## tungsten diselenide [P63/mmc], 2H structure
r2SCAN+rVV10 results
Bader charge of Se (on the site beside 3 W): -0.57 e
Bader charge of W (on the site beside 6 Se): 1.14 e

## rhodium metal [Fm-3m], Se_Rh at the unstable stacking fault along the 1/6[11-2] slip path on (111)
r2SCAN results
Bader charge on Se at the site closest to the fault plane: -0.12 e
nearest-neighbor distance of Se on the site nearest the fault plane: 2.619 Å
selenium Bader net charge away from the fault (bulk-like site): -0.12 e
Se nearest-neighbour distance far from the fault plane: 2.677 Å
defect relaxation volume away from the fault, in the bulk-like region: 2.6 Å^3